According to r2SCAN+D3(BJ), BNbO$_4$ [F-43m] (-1% biaxial strain parallel to (001)) has a lowest zone-centre optic mode frequency (negative when imaginary) of -74.69 cm-1, a mean high-frequency relative permittivity of 2.696, a mean long-wavelength refractive index of 1.642 and a n$_e$ − n$_o$ of 0.017.